At the r2SCAN on HSE06 geometries level, C on O's site next to Y on Hf's site in HfO2 (space group Pca21) (charge 0, spin 1/2, on the O site with 4 Hf at a mean 2.18 Å, about C1 symmetry, nucleus: O with 3 Hf at 2.04 to 2.14 Å, 2.68 Å from the atom with the most spin) (remark: the electron may be partly the host's own; in a test radical the isotropic part was over 25% off the all-electron value) shows an isotropic ¹⁷O hyperfine coupling a of -14.6 MHz and an axial ¹⁷O hyperfine coupling b (A∥ = a + 2b) of -5.83 MHz.
At the r2SCAN on HSE06 geometries level, fluorine at an interstitial site paired with a fluorine dopant on an oxygen site (Fᵢ–F_O) in monoclinic ZrO₂ (charge -1, spin 1/2, on the O site with 3 Zr at a mean 2.09 Å, about C1 symmetry, nucleus: O with 4 Zr at 2.17 to 2.30 Å, 2.19 Å from the atom with the most spin) (remark: in a test radical the isotropic part was over 25% off the all-electron value) shows an isotropic ¹⁷O hyperfine coupling a of -1.17 MHz and an axial ¹⁷O hyperfine coupling b (A∥ = a + 2b) of -3.95 MHz.
According to HSE, a zinc dopant on an aluminum site paired with an yttrium dopant on an aluminum site (Zn_Al–Y_Al) in sapphire (Al₂O₃) (charge +1, spin 1, about C1 symmetry, nucleus: O with 4 Al at 1.88 to 2.04 Å, 2.45 Å from the atom with the most spin) has an isotropic ¹⁷O hyperfine coupling a of -11.1 MHz, an axial ¹⁷O hyperfine coupling b (A∥ = a + 2b) of -12.9 MHz, a quadrupole coupling eQVzz/h of ¹⁷O of -1.13 MHz, a field-gradient asymmetry η of 0.73, a net spin on the atom (in its Voronoi cell) of 0.147 electrons and a net s spin on the atom (in its PAW sphere) of 0.004 electrons.
According to r2SCAN on HSE06 geometries, a tungsten dopant on a hafnium site paired with a strontium dopant on a hafnium site (W_Hf–Sr_Hf) in ordered Hf₀.₅Zr₀.₅O₂ (space group No. 7) (polar orthorhombic phase, Hf and Zr in alternate (001) planes, charge +1, spin 1/2, about C1 symmetry, nucleus: O with 2 Hf at 2.02 to 2.15 Å and 1 Zr at 2.16 Å, 4.56 Å from the atom with the most spin) (remark: this charge is never the stable one; in a test radical the isotropic part was over 25% off the all-electron value) has an isotropic ¹⁷O hyperfine coupling a of -4.61 MHz and an axial ¹⁷O hyperfine coupling b (A∥ = a + 2b) of -4.42 MHz.
According to DD-PBE0 on HSE06 geometries, a lithium dopant on a magnesium site (Li_Mg) in periclase (MgO) (charge +1, spin 1, about Cs symmetry, nucleus: O with 5 Mg at 2.07 to 2.15 Å and 1 Li at 2.15 Å, 2.94 Å from the atom with the most spin) (remark: HSE06, which gave the structure, may spread the hole too far) has an isotropic ¹⁷O hyperfine coupling a of -10.1 MHz, an axial ¹⁷O hyperfine coupling b (A∥ = a + 2b) of -13.4 MHz, a quadrupole coupling eQVzz/h of ¹⁷O of -3.32 MHz and a net spin on the atom (in its Voronoi cell) of 0.179 electrons.
According to PBEsol on HSE06 geometries, a lithium dopant on a gallium site paired with an iron dopant on a gallium site (Li_Ga–Fe_Ga) in monoclinic Ga₂O₃ (charge -1, spin 2, on the Ga site with 4 O at a mean 1.84 Å and the Ga site with 6 O at a mean 2.00 Å, about C1 symmetry, nucleus: O with 2 Ga at 1.84 to 1.85 Å and 1 Fe at 1.93 Å, 1.93 Å from the atom with the most spin) has an isotropic ¹⁷O hyperfine coupling a of -16.2 MHz, an axial ¹⁷O hyperfine coupling b (A∥ = a + 2b) of 2.11 MHz, a quadrupole coupling eQVzz/h of ¹⁷O of 6.07 MHz and a net spin on the atom (in its Voronoi cell) of 0.111 electrons.
At the DD-PBE0 on HSE06 geometries level, Al on Sn's site next to F on O's site in rutile SnO2 (space group P42/mnm) (charge +1, spin 1/2, about Cs symmetry, nucleus: O with 1 Al at 1.93 Å and 2 Sn at 2.09 to 2.11 Å, 2.66 Å from the atom with the most spin, mean of 2 alike) shows an isotropic ¹⁷O hyperfine coupling a of -7.95 MHz, an axial ¹⁷O hyperfine coupling b (A∥ = a + 2b) of -8.74 MHz, a quadrupole coupling eQVzz/h of ¹⁷O of 5.85 MHz and a net spin on the atom (in its Voronoi cell) of 0.049 electrons.
At the PBEsol on HSE06 geometries level, a molybdenum dopant on a germanium site (Mo_Ge) in tetragonal GeO₂ (charge 0, spin 1, about D2h symmetry, nucleus: O with 2 Ge at 1.86 to 1.88 Å and 1 Mo at 1.99 Å, 1.99 Å from the atom with the most spin, mean of 4 alike) shows an isotropic ¹⁷O hyperfine coupling a of 2.17 MHz, an axial ¹⁷O hyperfine coupling b (A∥ = a + 2b) of -2.52 MHz, a quadrupole coupling eQVzz/h of ¹⁷O of 5.41 MHz and a net spin on the atom (in its Voronoi cell) of 0.074 electrons.
According to PBEsol on HSE06 geometries, Al on Si's site next to interstitial Li in α-quartz SiO2 (space group P3221) (charge -1, spin 1/2, about C1 symmetry, nucleus: O with 2 Si at 1.66 to 1.73 Å and 1 Li at 1.83 Å, 1.73 Å from the atom with the most spin) (remark: this charge is never the stable one) has an isotropic ¹⁷O hyperfine coupling a of -147 MHz, an axial ¹⁷O hyperfine coupling b (A∥ = a + 2b) of -27.4 MHz and a net spin on the atom (in its Voronoi cell) of 0.169 electrons.
According to PBEsol on HSE06 geometries, a vacancy on the zinc sublattice paired with a silver dopant on a zinc site (V_Zn–Ag_Zn) in zincite (ZnO) (charge +1, spin 1, about C1 symmetry, nucleus: O with 3 Zn at 1.97 to 1.99 Å and 1 Ag at 2.25 Å, 6.25 Å from the atom with the most spin) (remark: the ground state is unsure) has an isotropic ¹⁷O hyperfine coupling a of -0.10 MHz, an axial ¹⁷O hyperfine coupling b (A∥ = a + 2b) of -0.58 MHz, a quadrupole coupling eQVzz/h of ¹⁷O of -2.87 MHz and a net spin on the atom (in its Voronoi cell) of 0.011 electrons.
At the PBEsol on HSE06 geometries level, a nickel dopant on a titanium site (Ni_Ti) in anatase TiO₂ (space group No. 141) (charge -2, spin 1, about D2d symmetry, nucleus: O with 2 Ti at 1.86 to 1.87 Å and 1 Ni at 2.09 Å, 2.09 Å from the atom with the most spin, mean of 2 alike) shows an isotropic ¹⁷O hyperfine coupling a of -18.6 MHz, an axial ¹⁷O hyperfine coupling b (A∥ = a + 2b) of -6.28 MHz, a quadrupole coupling eQVzz/h of ¹⁷O of 1.47 MHz and a net spin on the atom (in its Voronoi cell) of 0.073 electrons.
According to HSE, a zirconium dopant on an yttrium site paired with a calcium dopant on an yttrium site (Zr_Y–Ca_Y) in cubic Y₂O₃ (space group No. 206) (charge +1, spin 1/2, on the Y site with 6 O at a mean 2.28 Å and the Y site with 6 O at a mean 2.28 Å, about C1 symmetry, nucleus: O with 3 Y at 2.24 to 2.29 Å and 1 Ca at 2.35 Å, 2.95 Å from the atom with the most spin) has an isotropic ¹⁷O hyperfine coupling a of -2.70 MHz, an axial ¹⁷O hyperfine coupling b (A∥ = a + 2b) of -4.36 MHz, a quadrupole coupling eQVzz/h of ¹⁷O of 0.81 MHz, a field-gradient asymmetry η of 0.77, a net spin on the atom (in its Voronoi cell) of 0.024 electrons and a net s spin on the atom (in its PAW sphere) of 0.001 electrons.
At the r2SCAN on HSE06 geometries level, a titanium dopant on a hafnium site (Ti_Hf) in hafnon (HfSiO₄) (charge -1, spin 1/2, about D2d symmetry, nucleus: O with 1 Si at 1.61 Å, 1 Ti at 2.12 Å and 1 Hf at 2.20 Å, 2.12 Å from the atom with the most spin, mean of 4 alike) (remark: in a test radical the isotropic part was over 25% off the all-electron value) shows an isotropic ¹⁷O hyperfine coupling a of 2.90 MHz and an axial ¹⁷O hyperfine coupling b (A∥ = a + 2b) of -1.66 MHz.